Computed values

- 4H-SiC (P63mc), Mo on Si's site, 4H polytype, charge +1, spin 1/2, on the quasi-cubic site of Si, about Cs symmetry, nucleus: C with 3 Si at 1.88 to 1.92 Å and 1 Mo at 1.97 Å, 1.97 Å from the atom with the most spin: hybrid DFT (HSE06) isotropic ¹³C hyperfine coupling constant -13.5 MHz, ¹³C anisotropic hyperfine parameter b (A∥ = a + 2b) 1.41 MHz, integrated spin magnetization in the atom's Voronoi volume 0.008 electrons, PAW-sphere s spin population of the atom -0.002 electrons, p-projected spin magnetization within the atom's PAW sphere -0.011 electrons
- C (Fd-3m), Hf on C's site, charge +1, spin 1/2, about Cs symmetry, nucleus: C with 4 C at 1.51 to 1.60 Å and 1 Hf at 2.27 Å, 1.53 Å from the atom with the most spin, mean of 2 alike: r2SCAN on HSE06 geometries (remark: in a test radical the isotropic part was over 25% off the all-electron value) isotropic ¹³C hyperfine coupling constant -5.96 MHz, ¹³C anisotropic hyperfine parameter b (A∥ = a + 2b) 1.83 MHz